| Compound | Space group | Case | Functional | Result |
|---|---|---|---|---|
| TiNbB3 | Cmcm, orthorhombic | - | DFT (r2SCAN) | density 5.93 g/cm³; energy above competing phases 19 meV/atom; cohesive energy 6.93 eV/atom; states at Fermi level 0.15 per eV per atom |
| CdSnBi2 | I-42d, tetragonal | - | DFT (r2SCAN) | bulk modulus 36 GPa |
| CaNb2N4 | Pnma, orthorhombic | neutral V_N, N-rich limit | DFT (r2SCAN) | defect formation energy 2.28 eV |
| HgCd4Te5 | R3m, rhombohedral | B_i | r2SCAN+rVV10 | volume that one added B atom takes up -0.5 Å³; change of the cell's net moment with one B atom added 0.00 μB |
| Nb4Fe2N | Fd-3m, cubic | - | DFT (r2SCAN) | volume 14.2 Å³ per atom |
| TaSi | Cmcm | - | DFT (r2SCAN) | density 11.48 g/cm³; energy above competing phases 139 meV/atom; cohesive energy 6.75 eV/atom; states at Fermi level 0.47 per eV per atom |
| Hg4TeSe3 | Pmm2 | - | HSE06+D3 | calculated band gap 0.00 eV |
| SnSiO3 | P2/c, monoclinic | - | r2SCAN0 | energy of formation -2.35 eV per atom |
| Co3Ni | P63/mmc, hexagonal | C_i | DFT (r2SCAN) | binding energy of one added C atom -1.34 eV; volume that one added C atom takes up 8.2 Å³; change of the cell's net moment with one C atom added 0.43 μB |
| Ta3SiTe6 | Pnma, orthorhombic | - | r2SCAN+rVV10 | net moment 0.00 μB per atom |
| Co2VGa | Fm-3m, cubic | (111) facet | DFT (r2SCAN) | surface energy 2.81 J/m² |
| NiIrF6 | R-3, rhombohedral | - | DFT (r2SCAN) | volume 12.0 Å³ per atom |